## CuAlSe2 (P3m1, trigonal)
r2SCAN results
calculated E_gap: 0.0 eV
observed: CuAlSe2 (chalcopyrite, I-42d): band gap 2.67 eV